r2SCAN meta-GGA gives Zr2CrAl3 (P63/mmc) a resistivity times mean free path along worst axis of 30.2 ×10⁻¹⁶ Ω m² and a spin polarisation of current of 9 %. r2SCAN meta-GGA gives orthorhombic MgCoGa (No. 74) a resistivity times mean free path along worst axis of 17.0 ×10⁻¹⁶ Ω m² and a spin polarisation of current of 56 %. r2SCAN meta-GGA predicts that ScTiIn2 (P4/mmm) has a resistivity times mean free path along worst axis of 74.8 ×10⁻¹⁶ Ω m². r2SCAN meta-GGA predicts that tetragonal PuPd₂Si₂ (No. 139) has a resistivity times mean free path along worst axis of 15.5 ×10⁻¹⁶ Ω m². r2SCAN meta-GGA predicts that monoclinic Y₅ScSe₆ (No. 12) has a resistivity times mean free path along worst axis of 12.7 ×10⁻¹⁶ Ω m². r2SCAN meta-GGA predicts that monoclinic Ti₄CN (No. 10) has a resistivity times mean free path along worst axis of 15.4 ×10⁻¹⁶ Ω m² and a spin polarisation of current of 19 %. r2SCAN meta-GGA predicts that hexagonal Y₅Tl₃ (No. 193) has a resistivity times mean free path along worst axis of 38.3 ×10⁻¹⁶ Ω m². r2SCAN meta-GGA predicts that La2Pd6Si (Immm) has a resistivity times mean free path along worst axis of 54.5 ×10⁻¹⁶ Ω m². r2SCAN+rVV10 predicts that Sr2Pt3AgBi4 (P-4m2) has a resistivity times mean free path along worst axis of 35.6 ×10⁻¹⁶ Ω m². r2SCAN meta-GGA predicts that monoclinic Sc₂PdZn₆ (No. 12) has a resistivity times mean free path along worst axis of 20.8 ×10⁻¹⁶ Ω m². r2SCAN meta-GGA predicts that orthorhombic Y₄Ni₃Rh (No. 25) has a resistivity times mean free path along worst axis of 33.6 ×10⁻¹⁶ Ω m². r2SCAN meta-GGA predicts that tetragonal Cu₂SbSe₄ (No. 111) has a resistivity times mean free path along worst axis of 20.2 ×10⁻¹⁶ Ω m². r2SCAN meta-GGA predicts that VRhAl5 (P4/mmm) has a resistivity times mean free path along worst axis of 18.0 ×10⁻¹⁶ Ω m² and a spin polarisation of current of -3 %. r2SCAN meta-GGA predicts that tetragonal CaYNi₄P₄ (No. 123) has a resistivity times mean free path along worst axis of 14.7 ×10⁻¹⁶ Ω m². r2SCAN meta-GGA gives Sc2Ru5P3 (Cmc21) a resistivity times mean free path along worst axis of 50.9 ×10⁻¹⁶ Ω m². r2SCAN meta-GGA predicts that Mg2PtZn3 (R-3m) has a resistivity times mean free path along worst axis of 16.9 ×10⁻¹⁶ Ω m².